Simulation summary

Formula & Symmetry & Theory & B0 [GPa] \\
\hline
SrGeSe2 & P21/c & r2SCAN+rVV10 & 30 \\